Calculated properties

Mo2SSe3, sheet, +0.8% biaxial strain in its plane
functional: DFT (LDA)
electron effective mass: 0.56 m0

MgZnO2 (magnesium zinc oxide) (space group P3m1), (0001) biaxial strain, ε = +1%
functional: PBEsol+D3
mean atomic volume: 12 Å³/atom

Mo3Se5S, sheet
functional: DFT-HSE06
calculated band gap: 2.0 eV

B4N3P (space group Pmm2), under uniaxial strain of +3.6% in the [010] direction
functional: PET-MAD-S 1.6 (machine-learned potential)
mean atomic volume: 7 Å³/atom